Task: estimate the PBEsol result for ordered HgSn$_{0.5}$Si$_{0.5}$As$_{2}$ (Fmm2).
Answer: electronic density of states near the Fermi level (within about 0.4 eV) 0.188 states/eV per atom and configurational energy (I$\bar{4}$ ordering taken as zero) 37.43 meV per atom

Q: What does r2SCAN give for Pb$_{3}$Sn$_{2}$HgTe$_{6}$ (C2/m)?
A: The electronic density of states near the Fermi level (within about 0.4 eV) is 0.249 states/eV per atom.